Relaxed structures from a DFT study of C on P's site at the In core of the 30° Shockley partial in InP (F-43m)

They can include metastable forms and reference structures, such as a clean host or a free molecule. Learned potentials proposed many of the starting structures, and made any amorphous part.

The defect in the dipole's cell (CIn288P287), relaxed in r2SCAN:
576
Lattice="22.3452 -20.4671 0.9988 21.172 20.4671 -0.9253 0 0 16.707" pbc="T T T"
P 13.005 9.789 -0.403
P 27.518 9.776 -0.255
In 15.433 10.631 -0.275
In 29.917 10.631 -0.341
P 15.463 13.198 -0.253
P 17.897 6.389 -0.223
P 25.151 6.375 -0.188
In 20.316 7.227 -0.188
In 27.557 7.222 -0.246
P 20.286 9.783 -0.207
In 22.7 10.628 -0.202
P 22.7 13.185 -0.167
In 17.889 14.044 -0.175
In 25.107 14.034 -0.201
P 22.823 2.969 -0.099
In 17.972 3.837 -0.149
In 25.226 3.821 -0.125
P 17.956 16.605 -0.082
P 25.129 16.589 -0.119
In 20.384 17.47 -0.061
In 15.861 0.441 0.04
In 22.956 0.417 0.041
P 13.523 -0.481 0.143
In 20.709 -2.982 0.177
In 28.012 -2.983 0.25
In 13.551 -3.035 0.294
P 30.527 -7.228 0.396
P 32.961 -3.742 0.372
In 11.179 -6.567 0.482
In 32.943 -6.332 0.49
P 11.228 -4.052 0.494
P 8.742 -7.293 0.619
In 6.348 -3.01 0.736
In 35.39 -2.945 0.814
P 6.388 -0.447 0.871
In 4.054 0.467 0.989
P 42.938 -0.438 1.1
P 35.633 -0.379 1.188
In 40.546 0.434 1.166
P 4.4 3.002 1.24
In 6.855 3.829 1.304
P 6.919 6.387 1.42
In 35.675 3.857 1.5
P 35.949 6.41 1.543
P 9.973 -0.639 1.635
In 33.564 1.014 1.589
In 9.359 7.201 1.619
P 11.893 2.92 1.72
C 33.576 3.161 1.653
In 31.173 7.28 1.711
P 31.139 9.824 1.734
In 11.794 10.665 1.668
In 14.304 3.823 1.849
P 14.245 6.382 1.767
P 28.777 6.393 1.834
P 16.653 9.789 1.824
In 26.314 10.627 1.839
In 28.82 3.835 1.888
P 21.528 6.378 1.908
In 16.669 7.228 1.855
In 23.939 7.224 1.898
P 23.907 9.78 1.884
In 19.075 10.631 1.88
P 19.092 13.191 1.914
P 26.307 13.182 1.873
In 21.508 14.043 1.932
P 19.191 2.977 1.961
P 26.432 2.971 1.972
In 21.603 3.824 1.977
P 21.564 16.602 2.021
In 23.977 17.467 1.996
P 24.198 -0.44 2.129
P 31.487 -0.353 2.105
In 12.244 0.409 2.145
In 19.353 0.428 2.141
In 26.595 0.421 2.105
In 21.928 -16.615 2.242
P 16.953 -0.426 2.189
P 19.515 -17.477 2.286
P 22.003 -14.057 2.33
In 24.421 -13.206 2.338
In 21.996 -6.393 2.342
P 21.937 -3.837 2.269
In 17.106 -2.979 2.301
In 24.35 -2.992 2.28
In 17.179 -13.211 2.385
P 17.195 -10.653 2.42
P 24.45 -10.644 2.372
In 19.603 -9.799 2.372
In 26.872 -9.796 2.419
P 19.585 -7.241 2.357
P 26.874 -7.23 2.39
In 14.756 -6.403 2.446
P 14.713 -3.847 2.408
P 29.28 -3.798 2.369
In 31.709 -2.918 2.421
In 29.298 -6.372 2.466
In 9.963 -3.104 2.477
P 31.726 -10.687 2.565
In 12.378 -9.815 2.563
P 12.36 -7.267 2.607
P 34.16 -7.221 2.604
In 7.537 -6.442 2.714
In 36.591 -6.392 2.818
P 7.56 -3.89 2.774
In 7.82 0.427 2.802
P 36.635 -3.818 2.898
In 39.086 -2.999 3.003
P 2.965 -0.44 3.097
P 39.28 -0.438 3.221
In 0.578 0.437 3.153
In 36.918 0.492 3.283
P 8.132 2.927 3.376
P 37.038 3.034 3.517
In 32.501 3.847 3.476
In 34.771 7.271 3.637
In 10.592 3.721 3.748
P 10.584 6.307 3.73
P 32.384 6.398 3.759
In 13.001 7.209 3.838
P 13.006 9.786 3.776
In 29.931 10.653 3.83
In 27.559 7.24 3.916
P 27.528 9.793 3.919
In 15.429 10.641 3.9
P 15.45 13.211 3.919
P 15.53 2.971 3.975
P 30.094 3.031 3.953
In 17.957 3.818 4.034
In 25.221 3.829 4.05
P 17.89 6.376 3.956
P 25.156 6.382 3.984
In 20.31 7.222 3.992
P 20.288 9.781 3.97
In 22.703 10.632 3.976
P 22.716 13.192 4.01
In 17.88 14.043 4
In 25.126 14.049 3.976
In 30.154 0.497 4.126
P 22.823 2.971 4.074
P 17.936 16.606 4.09
P 25.19 16.611 4.057
In 20.361 17.465 4.114
P 20.59 -0.437 4.215
P 27.799 -0.44 4.218
In 15.664 0.425 4.24
In 22.982 0.421 4.201
P 23.12 -17.473 4.328
In 25.544 -16.614 4.336
In 18.289 -16.608 4.364
P 25.623 -14.057 4.431
In 20.793 -13.203 4.422
P 23.215 -7.238 4.437
In 18.38 -6.395 4.448
P 18.323 -3.841 4.382
P 25.584 -3.836 4.386
In 20.724 -2.989 4.351
In 28.005 -2.991 4.43
P 13.224 -0.436 4.37
P 18.381 -14.053 4.464
In 28.05 -13.214 4.5
P 20.813 -10.644 4.458
P 28.087 -10.649 4.518
In 16.002 -9.802 4.518
In 23.228 -9.797 4.455
P 15.978 -7.25 4.516
In 25.634 -6.397 4.466
In 13.479 -2.986 4.475
P 13.602 -10.657 4.617
In 30.515 -9.805 4.632
P 30.526 -7.228 4.576
P 32.974 -3.754 4.571
In 11.116 -6.359 4.669
In 32.947 -6.346 4.67
P 11.06 -3.768 4.688
P 8.736 -7.262 4.795
In 6.435 -3.004 4.905
In 35.421 -2.995 5.003
P 6.732 -0.443 4.996
In 4.288 0.425 5.132
P 42.851 -0.439 5.273
In 40.463 0.441 5.335
P 35.698 -0.437 5.371
P 4.438 2.98 5.407
In 6.879 3.812 5.461
P 6.929 6.376 5.583
In 35.96 3.909 5.671
P 35.967 6.452 5.728
P 33.526 3.17 5.788
In 9.363 7.201 5.787
In 11.794 10.663 5.845
In 33.54 0.692 5.886
P 11.843 2.885 5.928
P 14.232 6.359 5.949
In 31.167 7.243 5.851
P 31.142 9.796 5.891
In 14.276 3.793 6.039
In 28.837 3.852 6.032
P 28.766 6.4 6
In 16.658 7.218 6.03
P 16.648 9.782 5.995
In 26.313 10.619 6.017
P 19.197 2.976 6.135
P 26.445 2.975 6.133
P 21.532 6.376 6.084
In 23.942 7.221 6.074
P 23.905 9.776 6.061
In 19.072 10.627 6.054
P 19.092 13.189 6.083
P 26.301 13.173 6.057
In 21.509 14.043 6.102
In 21.608 3.821 6.155
P 21.569 16.603 6.183
In 23.981 17.476 6.152
P 16.973 -0.437 6.286
P 24.169 -0.443 6.309
P 31.364 -0.439 6.265
In 19.368 0.425 6.277
In 26.556 0.425 6.28
P 19.48 -17.471 6.446
In 21.902 -16.615 6.414
P 21.991 -14.058 6.505
In 24.408 -13.203 6.515
P 24.441 -10.645 6.547
P 19.584 -7.235 6.542
In 21.996 -6.393 6.522
P 14.712 -3.859 6.534
P 21.933 -3.837 6.453
In 17.104 -2.989 6.457
In 24.345 -2.994 6.458
In 17.201 -13.184 6.568
P 17.202 -10.633 6.607
In 19.611 -9.791 6.553
In 26.864 -9.805 6.599
P 26.861 -7.242 6.567
In 14.759 -6.414 6.602
In 29.284 -6.397 6.648
P 29.249 -3.829 6.551
In 31.679 -2.987 6.621
In 12.105 0.4 6.566
P 31.726 -10.689 6.738
In 12.375 -9.827 6.695
P 12.361 -7.279 6.695
P 34.159 -7.225 6.787
In 7.531 -6.457 6.905
In 9.928 -3.102 6.916
In 36.59 -6.398 7.007
P 7.53 -3.91 6.996
P 36.635 -3.828 7.107
In 39.084 -3.002 7.188
P 2.987 -0.427 7.181
In 7.68 0.444 7.229
In 0.59 0.437 7.261
P 39.268 -0.442 7.417
In 36.892 0.464 7.544
P 8.086 2.963 7.578
P 9.932 -0.63 7.744
P 37.084 3.011 7.751
In 34.769 7.293 7.836
In 10.56 3.74 7.943
P 10.573 6.321 7.909
In 32.341 3.938 7.955
P 32.357 6.474 7.955
In 12.996 7.212 8.015
P 13.005 9.787 7.953
In 29.924 10.616 7.995
P 15.563 2.975 8.149
P 29.994 3.002 8.143
P 17.899 6.389 8.13
In 27.558 7.22 8.104
P 20.286 9.783 8.147
P 27.521 9.773 8.097
In 15.432 10.633 8.076
P 15.462 13.199 8.095
In 17.976 3.836 8.207
In 25.236 3.817 8.227
P 25.154 6.371 8.163
In 20.318 7.226 8.168
In 22.701 10.627 8.153
P 22.699 13.184 8.187
In 17.889 14.042 8.174
In 25.107 14.032 8.153
P 25.128 16.588 8.235
In 30.112 0.462 8.317
P 22.829 2.968 8.252
P 17.959 16.602 8.261
In 20.384 17.47 8.287
P 27.749 -0.45 8.376
P 20.549 -0.431 8.4
In 15.864 0.441 8.395
In 22.954 0.415 8.388
P 23.12 -17.475 8.486
In 25.548 -16.619 8.491
In 20.707 -2.983 8.528
P 13.525 -0.482 8.497
In 18.322 -16.612 8.565
P 18.386 -14.056 8.645
P 25.624 -14.061 8.595
In 20.796 -13.205 8.603
P 20.815 -10.648 8.637
In 23.229 -9.802 8.636
P 23.212 -7.244 8.615
In 18.366 -6.387 8.627
In 25.629 -6.404 8.645
P 18.3 -3.831 8.56
P 25.57 -3.846 8.563
In 13.551 -3.037 8.647
In 27.986 -2.995 8.612
In 28.055 -13.229 8.667
P 28.087 -10.663 8.693
In 15.988 -9.789 8.7
P 15.958 -7.235 8.698
P 13.577 -10.622 8.795
In 30.514 -9.814 8.81
P 30.525 -7.238 8.755
In 11.18 -6.57 8.835
P 11.228 -4.054 8.847
P 32.977 -3.761 8.757
In 32.945 -6.346 8.853
P 8.745 -7.305 8.966
In 6.347 -3.012 9.091
In 35.417 -2.928 9.195
P 6.388 -0.448 9.223
In 4.053 0.466 9.338
P 42.932 -0.436 9.433
In 40.536 0.43 9.491
P 35.588 -0.383 9.58
P 4.395 3.001 9.593
In 6.852 3.828 9.657
P 6.917 6.385 9.774
In 35.914 3.898 9.869
P 35.969 6.444 9.906
P 9.973 -0.64 9.989
P 33.508 3.137 10.041
In 9.357 7.199 9.973
In 11.793 10.663 10.025
P 11.893 2.919 10.074
P 14.245 6.381 10.121
In 31.151 7.285 10.065
P 31.138 9.827 10.083
In 14.304 3.822 10.203
P 28.769 6.386 10.19
In 16.669 7.229 10.207
P 16.652 9.789 10.176
P 23.911 9.776 10.238
In 19.074 10.632 10.233
In 26.32 10.622 10.195
P 26.308 13.178 10.227
P 19.2 2.977 10.316
P 26.438 2.967 10.328
In 21.616 3.82 10.335
In 28.831 3.831 10.27
P 21.534 6.376 10.263
In 23.947 7.219 10.255
P 19.09 13.192 10.266
In 21.506 14.044 10.284
In 23.975 17.467 10.348
P 31.263 -0.457 10.387
P 21.561 16.603 10.372
P 16.959 -0.425 10.544
P 24.175 -0.445 10.484
In 12.244 0.408 10.499
In 19.361 0.428 10.497
In 26.567 0.416 10.467
P 19.513 -17.481 10.635
In 21.926 -16.62 10.592
P 21.928 -3.839 10.622
In 24.339 -2.996 10.635
P 21.998 -14.063 10.682
In 17.201 -13.188 10.746
In 24.416 -13.215 10.692
P 24.441 -10.655 10.725
In 19.61 -9.792 10.727
P 26.853 -7.254 10.744
P 19.583 -7.237 10.711
In 21.994 -6.394 10.696
P 29.228 -3.847 10.726
In 17.108 -2.979 10.655
In 33.5 0.677 10.7
P 17.201 -10.636 10.776
In 26.862 -9.814 10.773
In 14.756 -6.402 10.8
In 29.273 -6.407 10.823
P 14.714 -3.847 10.762
In 9.963 -3.105 10.83
In 31.643 -2.963 10.772
P 31.725 -10.691 10.919
In 12.38 -9.817 10.919
P 12.361 -7.268 10.961
P 34.162 -7.226 10.965
In 7.541 -6.452 11.065
P 7.561 -3.898 11.127
In 36.595 -6.402 11.175
In 7.818 0.426 11.156
P 36.656 -3.838 11.26
In 39.104 -3.008 11.358
P 2.961 -0.439 11.445
In 0.573 0.437 11.495
P 39.355 -0.457 11.567
In 36.97 0.388 11.656
P 8.13 2.926 11.729
P 37.088 2.965 11.913
In 34.781 7.272 12.019
In 10.59 3.72 12.102
P 10.583 6.306 12.084
P 13.006 9.784 12.132
In 32.391 3.982 12.203
P 32.355 6.508 12.154
In 13 7.208 12.192
In 29.936 10.643 12.192
P 15.533 2.97 12.328
P 30.048 2.966 12.341
P 17.892 6.376 12.308
P 25.163 6.376 12.344
In 20.312 7.222 12.344
In 27.567 7.232 12.286
P 20.288 9.782 12.323
P 27.532 9.787 12.276
In 15.43 10.636 12.255
In 22.704 10.632 12.328
P 15.454 13.202 12.276
In 25.126 14.049 12.329
P 22.838 2.971 12.435
In 17.96 3.818 12.386
In 25.244 3.821 12.421
P 22.715 13.193 12.362
In 17.881 14.04 12.357
P 25.187 16.612 12.409
In 30.133 0.394 12.525
P 17.941 16.599 12.452
In 20.363 17.464 12.47
P 27.747 -0.454 12.583
P 20.597 -0.434 12.576
In 15.666 0.425 12.593
In 22.992 0.42 12.572
P 23.113 -17.474 12.683
In 18.309 -16.623 12.738
In 25.539 -16.616 12.689
P 18.324 -3.838 12.737
P 25.564 -3.849 12.741
In 20.725 -2.987 12.708
P 13.226 -0.436 12.723
P 18.386 -14.062 12.82
P 25.622 -14.059 12.785
In 20.794 -13.208 12.778
P 20.811 -10.648 12.813
In 23.226 -9.802 12.81
P 23.207 -7.244 12.792
In 18.382 -6.392 12.804
In 25.626 -6.406 12.821
In 13.479 -2.986 12.829
In 27.979 -2.999 12.788
In 28.049 -13.215 12.854
P 28.088 -10.651 12.873
In 16.005 -9.795 12.877
P 15.979 -7.245 12.871
P 30.531 -7.228 12.928
P 32.987 -3.732 12.909
P 13.606 -10.654 12.973
In 30.516 -9.804 12.987
In 11.116 -6.359 13.022
In 32.948 -6.32 13.021
P 11.06 -3.768 13.041
P 8.739 -7.269 13.15
In 6.434 -3.006 13.256
P 6.727 -0.445 13.349
In 35.455 -2.97 13.358
In 4.281 0.425 13.485
In 33.608 0.685 13.512
P 42.878 -0.443 13.629
In 40.496 0.437 13.695
P 35.846 -0.468 13.795
P 4.436 2.98 13.76
In 6.878 3.813 13.814
P 6.929 6.377 13.938
In 35.948 3.892 14.03
P 35.978 6.443 14.093
In 9.362 7.202 14.142
In 11.793 10.67 14.197
P 11.843 2.884 14.28
P 33.561 3.116 14.289
P 14.232 6.358 14.302
In 31.161 7.265 14.278
P 31.139 9.814 14.272
In 14.276 3.792 14.391
In 28.871 3.83 14.434
P 21.533 6.377 14.438
P 28.771 6.385 14.37
In 16.659 7.217 14.383
In 23.944 7.221 14.428
P 16.649 9.78 14.351
P 23.906 9.776 14.413
In 19.072 10.627 14.408
In 26.314 10.62 14.37
P 19.093 13.188 14.441
P 26.301 13.173 14.409
P 19.198 2.977 14.488
P 26.464 2.974 14.515
In 21.609 3.822 14.507
In 21.509 14.044 14.456
P 21.568 16.604 14.54
In 23.981 17.477 14.507
P 16.975 -0.435 14.641
P 31.498 -0.367 14.603
In 19.369 0.427 14.634
P 24.186 -0.439 14.683
In 26.58 0.423 14.668
P 19.486 -17.474 14.827
In 21.903 -16.615 14.778
P 21.935 -3.835 14.81
In 17.105 -2.987 14.812
In 24.347 -2.992 14.818
P 21.995 -14.058 14.861
In 17.204 -13.186 14.921
In 24.411 -13.202 14.87
P 24.444 -10.643 14.901
In 19.614 -9.79 14.908
P 19.587 -7.234 14.897
P 26.866 -7.238 14.92
In 21.998 -6.391 14.878
P 14.713 -3.857 14.889
P 29.261 -3.818 14.892
In 31.675 -2.903 14.927
In 12.103 0.399 14.919
P 17.206 -10.633 14.961
In 26.867 -9.801 14.952
P 12.362 -7.275 15.049
In 14.761 -6.411 14.958
In 29.289 -6.383 14.993
P 31.726 -10.687 15.094
In 12.376 -9.822 15.052
P 34.159 -7.218 15.136
In 7.531 -6.457 15.257
P 7.529 -3.91 15.348
In 9.927 -3.101 15.269
In 36.593 -6.404 15.364
P 36.647 -3.841 15.463
In 39.088 -2.997 15.547
P 2.989 -0.427 15.54
In 0.592 0.437 15.627
In 7.678 0.443 15.581
P 39.334 -0.445 15.791
In 36.974 0.486 15.877
P 8.086 2.963 15.931
P 9.93 -0.63 16.097
P 37.053 3.025 16.144
In 34.763 7.299 16.192
In 10.56 3.741 16.296
P 10.574 6.321 16.262
P 32.379 6.421 16.34
In 12.996 7.213 16.367
P 15.56 2.975 16.501
P 30.084 3.017 16.538
In 32.51 3.862 16.537
In 30.224 0.474 16.66
P 23.125 -17.474 16.847
In 25.552 -16.616 16.848
P 20.55 -0.43 16.757
P 27.841 -0.433 16.751
In 18.291 -16.612 16.937
P 18.302 -3.83 16.916
P 25.591 -3.834 16.918
P 18.389 -14.056 16.998
P 25.627 -14.058 16.95
In 20.797 -13.203 16.958
In 28.057 -13.224 17.021
P 28.089 -10.656 17.047
P 20.819 -10.645 16.991
In 23.233 -9.796 16.99
P 23.222 -7.237 16.969
In 18.368 -6.386 16.982
In 25.64 -6.393 16.997
P 13.579 -10.617 17.148
In 15.99 -9.79 17.054
P 15.96 -7.235 17.052
In 30.515 -9.806 17.163
